* NiCo4Si10 (P-1, triclinic), neutral vacant Si site (site 5 of 5), 30-atom cell, from the pure elements: LDA (remark: doubtful: it includes the strain energy of another functional's geometry) formation energy E_f 2.8 eV